First-principles data

Compound; Space group; Case; Functional; Remark; Result
clean, 2×1-reconstructed (001) face of germanium; -; band of the Ge-H stretch of GeH bonded to three Ge (one mode per cell) at the reacting site after the step GeH4(g) → GeH3* + H* (at the two atoms of one dimer (bare Ge and bare Ge)), slab model with a cell area of 2.6 nm²; r²SCAN+rVV10; the product may have lower forms; "⟨d⟩ of the stretching bonds 1.545 angstrom; bond-projected interatomic force constant in Cartesian coordinates 14.8 eV/Å²"
ZrSiO4; I41/amd; La on Zr's site next to a vacancy of O, charge -2, spin 1/2, about Cs symmetry, nucleus: La with 7 O at 2.33 to 2.60 Å, part of the defect, 3.49 Å from the atom with the most spin; r²SCAN on HSE06 geometries; -; Voronoi atomic spin population ρ 0.117 electrons
ordered Mg0.125Zn0.875Se; F-43m; Re incorporated on the Mg sublattice, ordered compound, μ_i set to the pure elements; rev-vdW-DF2 with HSE06 band edges; not checked against measurements; "formation energy for E_F in the middle of the band gap 5.34 eV; defect charge state q (E_F at midgap) 1 e"
non-crystalline In–Ga–Zn oxide with [In]:[Ga]:[Zn] = 3:1:1; -; In atom (bonded to 6 O at 2.09 to 2.37 Å) (the lower in coupling of 2 such), defect-free, melt-quenched sample 6; HSE06 on r²SCAN geometries; "such values missed their lab check, which had only other elements; a learned potential made the glass"; ¹¹⁵In NQCC (C_Q) 202 MHz
bilayer of HfSSe (Se-Hf-S from the bottom) on GaSe midway between AbbA BaC and AbbA CbA stacking; -; sites labeled bottom to top, uppercase for anions and lowercase for cations, strained to the same lattice parameter; r²SCAN+rVV10; not checked against measurements; "sliding energy relative to the AbbA BaC registry 8.70 meV per unit cell; spacing of the atomic planes bounding the van der Waals gap 3.352 angstrom; out-of-plane potential difference (top minus bottom, in vacuum) 20.8 mV"
H:Si0.5Ge0.5(100)-(2×1) with both atoms of every dimer singly H-terminated; -; "surface Ge atom (bonded to H and 2 Ge, and to Ga of the adsorbate; 0.1 Å above the adsorbate-free surface's top heavy atom) beside reacted GaCl3 (inserted into a surface Ge-Si bond), θ = 0.82 nm⁻²"; HSE06 ΔSCF on r²SCAN+rVV10 geometries; "its lab check passed, but had no case like this; one random arrangement of the alloy; a 3p hole stands in for the 3d one; other products may be lower"; "Ge 3d5/2 binding energy (referenced to the vacuum level of the adsorbate-free surface, calibrated to one measured line) 33.84 eV; Ge 3d5/2 BE shift from the substrate signal 0.15 eV"
4H-SiC; P63mc; P on C's site next to interstitial H, on the quasi-cubic site of C, net spin 1 μB at charge +1 and 0 μB at charge 0, in a metastable form at charge +1; HISS; "one charge is never the lowest (negative U); such values missed their lab check"; "classical (Franck-Condon) emission energy for radiative electron capture at charge +1 2.16 eV; vertical absorption energy for exciting an electron from the defect at charge 0 to the conduction band 3.63 eV; vertical luminescence energy for valence-band hole capture, initial defect charge 0 0.06 eV; vertical absorption energy for exciting a valence band electron to the defect at charge +1 1.52 eV"
wurtzite AlN; P63mc; interstitial Mg, neutral, 1e20 defects/cm³, 300 K, relaxation-time approximation; HSE06 (partly with r²SCAN force constants) + T-matrix and Boltzmann transport; the same calculation in r2SCAN missed its lab check; "phonon frequency at 50% thermal conductivity accumulation 2.6 THz; phonon mean free path Λ corresponding to a normalized cumulative thermal conductivity of 50% 890 nm"
α-quartz SiO2; P3221; B on Si's site next to Ge on Si's site, net spin 1 μB at charge -2 and 0 μB at charge -3, in a metastable form at charge -2; DD-r²SCAN; "it has rearranged away from the named sites; one charge is never the lowest (negative U); the pair isn't bound at some charges; an unsure charge correction; such values missed their lab check"; "classical (Franck-Condon) emission energy for radiative electron capture at charge -2 1.84 eV; vertical absorption energy for exciting an electron from the defect at charge -3 to the conduction band 4.91 eV; vertical luminescence energy for valence-band hole capture, initial defect charge -3 5.67 eV; vertical absorption energy for exciting a valence band electron to the defect at charge -2 8.74 eV"
beta-Si3N4; P63/m; Rh incorporated on the Si sublattice, charge -1, spin 1, about C1 symmetry, nucleus: Si with 4 N at 1.68 to 1.77 Å, 2.85 Å from the atom with the most spin; DD-PBE0 on HSE06 geometries; -; Voronoi atomic spin population ρ 0.005 electrons
interstitial H near the interface of pseudomorphic Si on Si0.75Ge0.25(001); -; 2.7 Å into the Si0.75Ge0.25 from interface 1, 2 Si neighbours at charge +1, 1 Si at charge -1; HSE06; one site in one model; "total spin magnetization in charge state +1 0.00 μB; minimum bond length at the H atom (H–Si bond), charge state +1 1.593 angstrom; intrinsic atomic orbital (IAO) partial charge of H in charge state +1 -0.14 e"
clean Y2O3(111) surface of the bixbyite phase; -; ligand transfer O* + SO2Cl2 → O-SO2Cl* + Cl*, which hands Cl to a top Y atom (originally bonded to 5 O), in-plane supercell area: 1.94 nm2; rev-vdW-DF2//r²SCAN+rVV10; not checked against measurements; "adsorption energy of the reactant in the initial state, negative when bound -0.88 eV; reaction energy relative to the separated reactants -1.90 eV"
initially bare rutile TiO2(110), after replacing 0.9 O per nm² by S; -; in-plane supercell area: 1.15 nm2; r²SCAN+rVV10; "from a provisional projection; sensitive to the slab's thickness"; "initial-state average ICOHP of the back bonds to O left unbroken, for surface Ti that gains 1 added S neighbours -3.78 eV; avg. ICOHP (Ti–O back bonds, intact), after modification, surface Ti bound to 1 added S -3.86 eV"
ZrCl4 on cubic (zinc-blende) ZnS(110) precovered with one H2S per top Zn site, of which one third is dissociated as SH + H; -; coverage 0.82 per nm², reacted: its Zr on 2 S, 1 of its Cl on 1 Zn, H2S came loose from the slab, and in the surface 1 S-Zn and 1 S-H bonds opened and 1 S-H bond formed; rev-vdW-DF2//r²SCAN+rVV10; "not checked against measurements; other products may be lower"; reactive adsorption energy from the gas (negative if exothermic) -0.98 eV
hydroxylated α-Al2O3(0001) surface with 15.3 bridging OH groups per nm²; -; band of the O-H stretch of hydrogen-bonded OH bonded to Hf (one mode per cell) at the reacting site after the step O-H* + O-Hf(OH)3* → (O)2Hf(OH)2* + H2O (earlier: HfCl4 binds at O-H and loses Cl as HCl, then H2O replaces the grafted group's Cl with OH, releasing HCl (three times)), slab model with a cell area of 1.4 nm²; rev-vdW-DF2; "not checked against measurements; the product may have lower forms"; integrated IR absorption intensity per cell, polarised along the surface normal 19 km/mol
subsurface oxygen occupying an interstitial position in Al-terminated theta-CuAl2(001); -; adsorbate density 5.5 O nm⁻² (4/cell), lowest-energy position of the weakest-bound atom for depths from 2.15 to 5 Å, remaining adsorbates on the surface; rev-vdW-DF2; -; "ν_min(O) (lowest of 3 modes, fixed host) 357 1/cm; vibrational wavenumber of O in the frozen host (intermediate mode of three) 394 1/cm; highest of the three vibrational frequencies of O (host atoms fixed) 506 1/cm"